Computed values

[HISS] nitrogen incorporated in place of oxygen in an amorphous InGaZnO4 network quenched at 270 kelvin per picosecond, at an O site originally bonded to Zn at 2.00 Å, Zn at 2.00 Å, In at 2.09 Å, Ga at 2.26 Å (remark: a learned potential made the glass; not checked against measurements, and a related check on crystals missed; a single hole may be bound too weakly; one site in one model; includes a lasting rearrangement of the glass): effective correlation energy U = 0.32 eV
[HISS] interstitial O2 in amorphous InGaZnO_x (In:Ga:Zn = 2:1:2), at a site beside a void where it rests at charge 0 as a triplet O2 molecule, with O bonded to no metal, and O bonded to Zn at 2.44 Å (remark: a learned potential made the glass; not checked against measurements, and a related check on crystals missed; one site in one model; includes a lasting rearrangement of the glass): effective correlation energy U = 0.53 eV
[HISS] O-vacancy defect near the interface between Si4O5N2 and Si(001), 2.8 Å into the amorphous Si4O5N2 from interface 1, at a site bonded to 2 Si (remark: one site in one model; includes a wider rearrangement of the stack; not converged with the cell's size; the same calculation in HSE06 missed its lab check): effective correlation energy U (charge +1) = -0.37 eV
[HSE06 (relaxed in HSE06)] N on O's site in amorphous Ga-Zn oxide (Ga:Zn = 2:1), at an O site originally bonded to Ga at 1.85 Å, Ga at 1.90 Å, Ga at 1.90 Å (remark: a learned potential made the glass; not checked against measurements, and a related check on crystals missed; one site in one model): effective correlation energy U = -0.50 eV
[HSE06] Si vacancy near the interface of SiO2 on 4H-SiC(11-20), 3.8 Å into the 4H-SiC from interface 2, at a site bonded to 4 C (remark: one site in one model; this method missed its lab check): effective correlation energy U (charge -2) = 0.52 eV, effective correlation energy U (charge -3) = 0.55 eV
[r2SCAN] interstitial O near the interface of amorphous Al2O3 on amorphous InGaZnO4, 2.3 Å into the amorphous Al2O3 from interface 1, bonded to 1 Al + 1 In + 1 O at charge +1, bonded to 2 Al + 1 In at charge -2 (remark: one site in one model; includes a wider rearrangement of the stack; the defect moves or rebonds away from this site; not converged with the cell's size; the same calculation in HSE06 missed its lab check): effective correlation energy U (charge 0) = 0.57 eV, effective correlation energy U (charge -1) = 0.10 eV
[DD-PBE0] O interstitial in an amorphous In-Ga mixed oxide (In:Ga = 3:1 by moles of metal), at a site where it rests at charge 0 as a peroxide ion, with O bonded to In at 2.09 Å, In at 2.23 Å, and O bonded to In at 2.20 Å, In at 2.22 Å (remark: a learned potential made the glass; not checked against measurements, and a related check on crystals missed; a single hole may be bound too weakly; one site in one model): effective correlation energy U = -0.80 eV
[HSE06 (relaxed in HSE06)] O interstitial in amorphous In-Ga-Zn-O (In:Ga:Zn = 2:1:3), at a site where it rests at charge 0 as a peroxide ion, with O bonded to Zn at 2.14 Å, In at 2.27 Å, In at 2.34 Å, and O bonded to Zn at 2.06 Å, Zn at 2.07 Å, Ga at 2.23 Å (remark: a learned potential made the glass; not checked against measurements, and a related check on crystals missed; one site in one model; includes a lasting rearrangement of the glass): effective correlation energy U = -1.04 eV
[HISS] O interstitial in an amorphous In-Ga mixed oxide (In:Ga = 1:5 by moles of metal), at a site where it rests at charge 0 as a peroxide ion, with O bonded to Ga at 1.88 Å, In at 2.13 Å, and O bonded to Ga at 1.96 Å, Ga at 1.98 Å (remark: a learned potential made the glass; not checked against measurements, and a related check on crystals missed; a single hole may be bound too weakly; one site in one model): effective correlation energy U = -0.23 eV
[r2SCAN] a-InGaZnO (In:Ga:Zn = 10:1:1) with one O atom replaced by N, at an O site originally bonded to Ga at 1.86 Å, In at 2.18 Å, In at 2.24 Å, In at 2.28 Å (remark: a learned potential made the glass; not checked against measurements, and a related check on crystals missed; a single hole may be bound too weakly; one site in one model): effective correlation energy U = -0.22 eV
[HSE06] N on O's site in amorphous In-Ga-Zn oxide (In:Ga:Zn = 5:1:3), at an O site originally bonded to Ga at 1.79 Å, Zn at 1.88 Å, In at 2.10 Å (remark: a learned potential made the glass; not checked against measurements, and a related check on crystals missed; a single hole may be bound too weakly; one site in one model): effective correlation energy U = 0.11 eV
[HISS] N on O's site in amorphous In-Zn oxide (In:Zn = 1:2), at an O site originally bonded to Zn at 1.92 Å, Zn at 1.99 Å, Zn at 2.06 Å, In at 2.28 Å (remark: a learned potential made the glass; not checked against measurements, and a related check on crystals missed; a single hole may be bound too weakly; one site in one model): effective correlation energy U = -0.23 eV
[r2SCAN] an interstitial O2 molecule in amorphous In-Ga-Zn oxide (In:Ga:Zn = 4:2:3), at a site beside a void where it rests at charge 0 as a triplet O2 molecule, with O bonded to no metal, and O bonded to In at 2.59 Å (remark: a learned potential made the glass; not checked against measurements, and a related check on crystals missed; one site in one model; includes a lasting rearrangement of the glass): effective correlation energy U = 0.26 eV
[HSE06] O vacancy near the SiO2/Si0.75Ge0.25(110) interface, with Si0.75Ge0.25 strained to Si, 5.5 Å into the amorphous SiO2 from interface 2, at a site bonded to 2 Si (remark: one site in one model; not converged with the cell's size; this method missed its lab check): effective correlation energy U (charge +1) = -1.14 eV
[HSE06 (relaxed in HSE06)] hole-induced peroxide defect (self-trapped holes, net charge +2) in amorphous In-Ga-Zn oxide of atomic ratio In:Ga:Zn = 1:4:1, on atoms within a few Å of an O site at the top of the valence band, originally bonded to Ga at 1.86 Å, Zn at 2.01 Å, Zn at 2.03 Å, Zn at 2.19 Å (remark: a learned potential made the glass; not checked against measurements, and a related check on crystals missed; one site in one model): effective correlation energy U = -1.04 eV
[r2SCAN] a-InGaZnO (In:Ga:Zn = 5:1:6) with one O atom replaced by N, at an O site originally bonded to In at 2.14 Å, In at 2.20 Å, In at 2.21 Å (remark: a learned potential made the glass; not checked against measurements, and a related check on crystals missed; a single hole may be bound too weakly; one site in one model): effective correlation energy U = -0.33 eV